## titanium germanide Ti$_3$Ge$_2$ (#127), (100) facet, 6.7 Å film
MS0 results
work function Φ: 3.9 eV

## Ru2CoCu (P-6m2), (11-20) surface, 3.9 Å film
HSEsol results
work function Φ: 4.3 eV

## copper titanium telluride Cu$_2$TiTe$_3$, isolated sheet
DFT (r2SCAN) results
work function Φ: 4.5 eV

## hafnium palladium antimonide HfPdSb (#62), (010) facet, 6.5 Å film
BLYP results
work function Φ: 3.7 eV

## ScV2B6 (P6/mmm), (10-10) surface, 9.1 Å film
hybrid DFT (HSE06) results
work function Φ: 5.5 eV

## Ta-Rh compound TaRh$_2$ (#65), (100) facet, 7.8 Å film
DFT-PBEsol results
work function Φ: 4.7 eV

## lanthanum silver aluminum germanide LaAgAl$_4$Ge$_2$ (#166), (10$\bar{1}$0) facet, 6.1 Å film
DFT-PBEsol results
work function Φ: 3.9 eV

## Ti-Ta-Zn compound Ti$_2$TaZn$_6$ (#191), (10$\bar{1}$0) facet, 12.6 Å film
HSEsol results
work function Φ: 4.6 eV

## HfSb2 (Pnnm), (010) surface, 18.7 Å film
hybrid DFT (HSE06) results
work function Φ: 5.0 eV

## La-Pt-Ni-In compound La$_2$Pt$_3$NiIn$_2$ (#156), (11$\bar{2}$0) facet, 9.1 Å film
hybrid DFT (HSE06) results
work function Φ: 3.5 eV

## Zr-Co-Sn compound Zr$_2$Co$_2$Sn (#65), (110) facet, 7.4 Å film
DFT-PBEsol results
work function Φ: 3.6 eV

## Au2GaTe3 (Cc), (010) surface, 19.7 Å film
WC results
work function Φ: 4.9 eV

## Sc-Zn-Sn compound Sc$_2$Zn$_2$Sn, (100) thin film, about 10 Å thick (on the ordered crystal's own axes), with Y for the outermost Sc
DFT (r2SCAN) results
work function Φ: 3.3 eV

## Cr3N2, (0001) film, about 7 Å thick
DFT-PBEsol results
work function Φ: 5.7 eV

## CaZn2AlSi, (100) film, about 12 Å thick ({100} on the underlying tetragonal axes), with Li for the outermost Ca
DFT (r2SCAN) results
work function Φ: 4.4 eV

## Nb-Ru-Cu-Al compound NbRu$_4$CuAl$_4$ (#38), (010) facet, 6.3 Å film
BEEF-vdW results
work function Φ: 4.9 eV

## barium copper oxide Ba$_2$CuO$_4$ (#139), (001) facet, 19.1 Å film
r2SCAN+D3(BJ)-ATM results
work function Φ: 3.2 eV

## chromium palladium oxide CrPd$_2$O$_6$, neutral Cr$_{Pd}$ in a sheet, 27-atom cell
TPSS results
remark: doubtful
work function Φ: 7.2 eV

## La-Ir-Sn compound LaIrSn$_3$, (100) thin film, about 10 Å thick (on the ordered crystal's own axes), with Al for the outermost Sn
hybrid DFT (HSE06) results
work function Φ: 4.0 eV

## (111)-oriented CmPd$_3$ surface (#221), 9.4 Å film
DFT (r2SCAN) results
remark: not the ground state
work function Φ: 3.9 eV

## Ta3S4 (P63/m), (0001) surface, 8.3 Å film
DFT (r2SCAN) results
work function Φ: 4.2 eV

## BaZn2 (Imma), (110) surface, 6.3 Å film
DFT-PBEsol results
work function Φ: 2.7 eV

## Sc-Zr-Bi compound ScZrBi (#129), (100) facet, 10.6 Å film
DFT (r2SCAN) results
work function Φ: 3.7 eV

## SnAsSe$_3$ (#186), isolated sheet, 1 layer
r2SCAN+D3(BJ) results
work function Φ: 5.1 eV